We ran DFT-PBEsol on VNb3Se6 [P6_322, no. 182] (uniaxial [1-100] strain of +2.25%, laterally clamped) and found that its calculated E_gap is 0.00 eV.

We ran r2SCAN0 on ordered RuGe0.25Si0.75 [R3, no. 146] ((11-20) plane strained biaxially by +2.4%) (remark: doubtful: the step to a band edge, which was taken from another method's bands, may not hold here) and found that its calculated E_gap is 1.29 eV.